| Formula | Symmetry | System | Theory | Remark | Isotropic ³¹P hyperfine coupling constant [MHz] | b(³¹P) (A∥ = a + 2b) [MHz] |
|---|---|---|---|---|---|---|
| zinc-blende GaP | F-43m | Si on Ga's site next to Te on P's site, charge +1, spin 1/2, about C3v symmetry, nucleus: P with 4 Ga at 2.36 Å, 5.52 Å from the atom with the most spin, mean of 3 alike | DD-PBE0 on HSE06 geometries | this charge is never the stable one; the isotropic part lacks core polarization | 45.0 | 3.22 |